{"compound": "monoclinic CrPSe2S2", "space_group": "C2/m, No. 12", "method": "r²SCAN+rVV10", "C46 [GPa]": -1.0}
{"compound": "monoclinic V2P3O10", "space_group": "P2_1/m, No. 11", "method": "r²SCAN+U", "average atomic basin volume of vanadium from Bader analysis [Å^3]": 8.9, "average atomic basin volume of phosphorus from Bader analysis [Å^3]": 2.8, "average atomic basin volume of oxygen from Bader analysis [Å^3]": 14.5}
{"compound": "tetragonal LaNi4P3", "space_group": "P4/mmm, No. 123", "method": "DFT-r2SCAN", "resistivity–mean free path product along the worst axis [×10⁻¹⁶ Ω m²]": 16.1}
{"compound": "monoclinic K3Ag2HgF9", "space_group": "C2/m, No. 12", "method": "DFT-r2SCAN", "Fermi-level DOS including spin-orbit effects [per eV per atom]": 0.09}